First-principles data

compound & symmetry & system & method & E(ε) − E(0) [meV/atom] & uniaxial normal stress (compression negative) [GPa] \\
\hline
wurtzite BeO & P6$_3$mc & -0.75% uniaxial strain along [0001] & Tersoff (force field) & 0.637 & -3.678 \\